Calculated properties

compound, space group, system, method, remark, result
HfNbS₄, -, "free-standing 2D crystal, in-plane εxx = εyy = +1%", WC, -, DOS within ~0.2 eV of EF 0.439 states/eV per atom
Ge₂Mn, "I4/mcm, No. 140", -, revTPSS, -, DOS within ~0.2 eV of EF 0.511 states/eV per atom; spin polarization near EF -15.03 %; maximum spin magnetic moment on a single atom 1.743 μB
AsGa₃N₂, "Imm2, No. 44", "+2.25% shear, axes [100] and [010]", DFT-LDA, -, DOS within ~0.2 eV of EF 0.046 states/eV per atom; energy relative to the unstrained structure 1.054 meV/atom; σ_shear 1.058 GPa
ZrNbSi2, Pmmm, -, PW91, -, DOS within ~0.2 eV of EF 0.579 states/eV per atom; Fermi-surface average of vF 5.127 10⁵ m/s
Co₃FeGeNi₃, "P4mm, No. 99", -3.6% [100] uniaxial strain, DFT (PBEsol), -, "DOS within ~0.2 eV of EF 0.945 states/eV per atom; spin polarization near EF -35.38 %; maximum spin magnetic moment on a single atom 2.499 μB; energy relative to the unstrained structure 5.936 meV/atom; uniaxial stress (+ tensile, − compressive) -4.723 GPa"
Ni₂O₅Sr₃, "Immm, No. 71", (100)-plane biaxial strain: +1.2%, PBE+U, -, DOS within ~0.2 eV of EF 0.200 states/eV per atom; spin polarization near EF -20.84 %; maximum spin magnetic moment on a single atom 0.906 μB
BiCd₃P, "Cmme, No. 67", pressure: 0.5 GPa, DFT (PBEsol), doubtful, DOS within ~0.2 eV of EF 0.334 states/eV per atom
Bi₂FeO₆Ru, "R3, No. 146", -, PBE+U, -, DOS within ~0.2 eV of EF 0.420 states/eV per atom; spin polarization near EF -81.96 %; maximum spin magnetic moment on a single atom 4.084 μB